Calculated properties

1. rhombohedral Ag1 Cl5 Li4 [#166], -1% uniaxial strain along [11-20]: GGA-PBE (remark: doubtful) hole mass (harmonic mean over directions) 2.852 m_e
2. tetragonal Ag1 Rb1 S1 [#129], on the lattice of RbNaS: GGA-PBEsol (remark: doubtful) hole mass (harmonic mean over directions) 0.523 m_e
3. KAgBr2 [P-3m1]: LAK hole mass (harmonic mean over directions) 1.267 m_e
4. ZrTiO4 [C2/m], +0.8% uniaxial strain along [010]: GGA-PBEsol hole mass (harmonic mean over directions) 2.658 m_e, energy relative to the unstrained cell 0.480 meV/atom, uniaxial stress, positive in tension 1.662 GPa
5. orthorhombic O6 Si2 Ti1 [#21]: GGA-PBEsol hole mass (harmonic mean over directions) 2.117 m_e
6. trigonal Al3 B1 N6 Y2 [#156], on the lattice of Sc2Al3BN6: RPBE hole mass (harmonic mean over directions) 0.786 m_e
7. monoclinic Hf1 O8 Ti1 Zr2 [#6], +1% uniaxial strain along [001], other dimensions held: GGA-PBEsol (remark: doubtful) hole mass (harmonic mean over directions) 2.622 m_e
8. tetragonal Al1 Ga1 Mg1 Se4 [#82], at 2 GPa: DFT-LDA hole mass (harmonic mean over directions) 0.376 m_e
9. rhombohedral lithium metaphosphate (LiPO$_{3}$) [#160]: PBE+D3 hole mass (harmonic mean over directions) 1.971 m_e
10. BaPbSn2O6 [Amm2], +1% biaxial strain in the (001) plane: r²SCAN (remark: doubtful) hole mass (harmonic mean over directions) 1.449 m_e
11. YScAl2O6 [I-42m]: GGA-PBEsol hole mass (harmonic mean over directions) 1.059 m_e
12. LuNbO4 [P-4m2], on the lattice of ScNbO4: GGA-PBE hole mass (harmonic mean over directions) 1.335 m_e